Computed values

EAM (force field) gives rhombohedral AgCu$_{2}$Al (R3m, no. 160) (remark: without LO-TO splitting) a top optical phonon of 269 cm⁻¹.
SevenNet-l3i5 (machine-learned potential) gives rhombohedral CrMoN$_{2}$ (R$\bar{3}$m, no. 166) (remark: not the ground state; doubtful: it relaxed to a cell whose proportions differ from the given one's by over 8%; without LO-TO splitting) a top optical phonon of 639 cm⁻¹.
MACE-MPA-0+D3(BJ) (machine-learned potential) predicts that hexagonal ordered W$_{0.5}$Mo$_{0.5}$SSe (P$\bar{6}$m2, no. 187) (biaxially strained by +3.6% in the (0001) plane) (remark: without LO-TO splitting) has a top optical phonon of 425 cm⁻¹.
PBE gives cubic ordered AlAs$_{0.75}$P$_{0.25}$ (P$\bar{4}$3m, no. 215) (remark: without LO-TO splitting) a top optical phonon of 385 cm⁻¹.
rigid-ion Morse (force field) predicts that orthorhombic ordered Ge$_{0.25}$Si$_{0.75}$O$_{2}$ (Cmmm, no. 65) (biaxially strained by +1.5% in the (010) plane) (remark: without LO-TO splitting) has a top optical phonon of 1001 cm⁻¹.
PET-MAD-S 1.6 (machine-learned potential) gives an ultrathin sheet of C (+3% uniaxial strain along the shortest lattice vector, other dimensions fixed) (remark: without LO-TO splitting) a top optical phonon of 1332 cm⁻¹.
PBEsol predicts that SrHfO3 (R3m) (remark: without LO-TO splitting) has a top optical phonon of 598 cm⁻¹.
MACE-MPA-0 (machine-learned potential) gives a sheet of ZnAl2O4 (remark: without LO-TO splitting) a top optical phonon of 808 cm⁻¹.
SevenNet-0 (machine-learned potential) gives monoclinic NaBO$_{2}$ (P2$_{1}$/c, no. 14) (remark: without LO-TO splitting) a top optical phonon of 1416 cm⁻¹.
PBE predicts that a sheet of MoSSe (remark: without LO-TO splitting) has a top optical phonon of 373 cm⁻¹.
PBE gives tetragonal ordered Hf$_{0.5}$Zr$_{0.5}$O$_{2}$ (P$\bar{4}$m2, no. 115) (+2% [001] uniaxial strain) (remark: without LO-TO splitting) a top optical phonon of 641 cm⁻¹.
r2SCAN gives trigonal NbBGe$_{2}$ (P3m1, no. 156) (remark: without LO-TO splitting) a top optical phonon of 538 cm⁻¹.
MACE-MPA-0 (machine-learned potential) gives rhombohedral CuNi$_{2}$TeO$_{6}$ (R3, no. 146) (remark: without LO-TO splitting) a top optical phonon of 621 cm⁻¹.
MACE-MPA-0 (machine-learned potential) predicts that tetragonal MoCo$_{4}$Ni$_{3}$ (P$\bar{4}$m2, no. 115) (remark: without LO-TO splitting) has a top optical phonon of 237 cm⁻¹.
PET-MAD-S 1.6 (machine-learned potential) gives tetragonal In$_{2}$WO$_{6}$ (P4$_{2}$/mnm, no. 136) ((001) biaxial strain, ε$_{∥}$ = +2%, ε$_{⊥}$ = 0) (remark: without LO-TO splitting) a top optical phonon of 813 cm⁻¹.
PET-OMAD-S (machine-learned potential) gives cubic Cs$_{2}$CuAlBr$_{6}$ (Fm$\bar{3}$m, no. 225) (remark: without LO-TO splitting) a top optical phonon of 246 cm⁻¹.